At the DFT (PBEsol) level, RuNi2Si6 (space group P-3m1) (+0.8% biaxial strain in the (0001) plane) shows a strain normal to the (0001) plane of -0.571 %. According to rev-vdW-DF2, ordered W0.5Mo0.5SSe (space group P-6m2) ((0001) biaxial strain, ε = -1.2%) has a strain normal to the (0001) plane of 0.507 %. At the DFT (PBE) level, YGa3O6 (space group R3) ((0001) biaxial strain, ε = -3%) shows a strain normal to the (0001) plane of 2.520 %. According to rev-vdW-DF2, FeI2 (space group P-3m1) (-3% biaxial strain in the (0001) plane) has a strain normal to the (0001) plane of 1.808 %. At the DFT (PBE) level, Nb7Co6 (space group R-3m) ((0001) biaxial strain, ε = +4.5%) shows a strain normal to the (0001) plane of -3.322 %. At the DFT (PBEsol) level, CuPt-type In0.5Ga0.5As ((0001) biaxial strain, ε = +3%) shows a strain normal to the (0001) plane of -1.594 %. According to DFT (PBEsol), ordered CdSe0.5Te0.5 (space group R3m) ((0001) biaxial strain, ε = -1.5%) has a strain normal to the (0001) plane of 1.314 %. According to DFT (PBEsol), 24R-SiC ((0001) biaxial strain, ε = +1.5%) has a strain normal to the (0001) plane of -0.306 %.